ABC-type thermal ALD of IrAl (A = Ir(acac)(CO)2, B = Al(CH3)2Cl, C = H2) on IrAl(110) with Al/Ir termination (doses: 10 Pa for 2 s then 100 Pa for 10 s then 100 Pa for 10 s, with 5 s purges, acac: acetylacetonate) was studied in a mean-field microkinetic model on optB88-vdW//rev-vdW-DF2 (worse than guessing on published processes) (remark: this model missed its lab check; growth from the precursor alone may be false; the model has no sink for the precursor's carbon, so any that stays limits growth; some by-products' volatility is assumed; no growth of IrAl, with solid Al2O3 favoured; that may be false, as this functional puts deposition too far uphill; not yet steady), where its net growth per cycle of aluminum at a deposition temperature of 100 °C equals 0.015 atoms/nm², its net growth per cycle of iridium at a deposition temperature of 100 °C equals 0.022 atoms/nm², its net growth per cycle of aluminum at a deposition temperature of 200 °C equals 0.12 atoms/nm² and its net growth per cycle of iridium at a deposition temperature of 200 °C equals 0.12 atoms/nm².
wz-AlN with a cation-site Sc concentration of 41.7% (0 GPa, one Al28Sc20N48 quasirandom supercell, lowest of the unconstrained ferroelectric switching paths found, 48 formula units) was studied in HSE06 on r²SCAN+rVV10 geometries (remark: not checked against measurements; its saddle is one of uniform reversal), where its activation barrier for ferroelectric switching equals 37.1 meV per formula unit.
Within HSE06 on r²SCAN+rVV10 geometries, brookite TiO2 with 1 Al for Ti and 1 Sb for Ti in 16 formula units (fully optimized lattice, most stable atomic arrangement found) (remark: the same calculation in r2SCAN+rVV10 missed its lab check; these methods wrongly put other TiO2 phases below rutile; the brookite cell's phonons weren't tested) is found to have a total energy with respect to the rutile phase of -14.0 meV per formula unit.
Within harmonic transition-state theory on optB88-vdW//rev-vdW-DF2, HCO* → CH* + O* on the Al-terminated Al3Ta(110) surface (remark: the same calculation in rev-vdW-DF2 missed its lab check on barriers) is found to have a log10 k_fwd (s⁻¹) at 200 °C of 12.8, a log10 k_fwd (s⁻¹) at 300 °C of 12.9, a log10 k_fwd (s⁻¹) at 400 °C of 12.9 and a log10 of the reverse rate coefficient in s⁻¹ per surface site at 300 °C, for unit coverages of the reacting species of -2.9.